Simulation summary

Crystal; System; Functional; Remark; Result
intermediate structure of antiparallel bilayer SnSe2 halfway between its AbC-AcB and AbC-BaC states; at -4% biaxial strain, sites lettered from the bottom, anions in capitals; optB86b-vdW; "not checked against measurements; sensitive to the choice of valence shells"; "energy relative to AbC AcB stacking 17.91 meV per unit cell; interlayer spacing between the facing atomic planes 3.172 Å"
an antiparallel bilayer of HfS2 in AbC CbA stacking; at -4% biaxial strain, sites lettered from the bottom, anions in capitals; HSE06-D3(BJ) on r²SCAN+rVV10 geometries; "not checked against measurements; sensitive to the layer spacing, which this method didn't relax"; energy relative to AbC AcB stacking 94.96 meV per unit cell
antiparallel bilayer of PtSe2 on HfSe2 in AbC CbA stacking; sites lettered from the bottom, anions in capitals, strained to a common lattice; DFT (LDA); not checked against measurements; "energy relative to AbC AcB stacking 85.98 meV per unit cell; interlayer spacing between the facing atomic planes 3.551 Å; electrostatic potential step (vacuum above minus below) 190.8 mV"
an antiparallel bilayer of PtS2 on HfS2 in AbC BaC stacking; sites lettered from the bottom, anions in capitals, strained to a common lattice; r²SCAN+rVV10; not checked against measurements; "energy relative to AbC AcB stacking 10.65 meV per unit cell; interlayer spacing between the facing atomic planes 3.054 Å; electrostatic potential step (vacuum above minus below) -159.5 mV; interlayer shear mode of rigid layers 14.0 cm-1; interlayer breathing mode of rigid layers 28.6 cm-1; electron transfer from the lower layer to the upper 4.57 ×10¹² cm⁻²"
antiparallel-stacked bilayer PtSe2 (AbC CbA); at +4% biaxial strain, sites lettered from the bottom, anions in capitals; optB86b-vdW; "not checked against measurements; sensitive to the choice of valence shells"; "energy relative to AbC AcB stacking 167.15 meV per unit cell; interlayer spacing between the facing atomic planes 3.693 Å"
antiparallel two-layer stack with ZrS2 below, HfS2 above and atomic planes ordered AbC BaC from the bottom up; sites lettered from the bottom, anions in capitals, strained to a common lattice; DFT (LDA); not checked against measurements; "energy relative to AbC AcB stacking 3.87 meV per unit cell; interlayer spacing between the facing atomic planes 2.880 Å; electrostatic potential step (vacuum above minus below) -43.7 mV; interlayer shear mode of rigid layers 14.1 cm-1; interlayer breathing mode of rigid layers 37.2 cm-1"
antiparallel bilayer of SnSe2 on ZrSe2 midway between AbC AcB and AbC BaC stacking; sites lettered from the bottom, anions in capitals, strained to a common lattice; r²SCAN+rVV10; not checked against measurements; "energy relative to AbC AcB stacking 20.68 meV per unit cell; interlayer spacing between the facing atomic planes 3.251 Å; electrostatic potential step (vacuum above minus below) 25.6 mV"
antiparallel-stacked bilayer ZrSe2 (AbC CbA); at +2% biaxial strain, sites lettered from the bottom, anions in capitals; rev-vdW-DF2; "not checked against measurements; sensitive to the choice of valence shells"; "energy relative to AbC AcB stacking 69.09 meV per unit cell; interlayer spacing between the facing atomic planes 3.579 Å"
intermediate structure of antiparallel bilayer HfSe2 halfway between its AbC-AcB and AbC-BaC states; sites lettered from the bottom, anions in capitals; r²SCAN+rVV10; not checked against measurements; "energy relative to AbC AcB stacking 12.94 meV per unit cell; interlayer spacing between the facing atomic planes 3.286 Å"
antiparallel-stacked bilayer SnS2 (AbC CbA); sites lettered from the bottom, anions in capitals; r²SCAN+rVV10; not checked against measurements; "energy relative to AbC AcB stacking 73.61 meV per unit cell; interlayer spacing between the facing atomic planes 3.786 Å"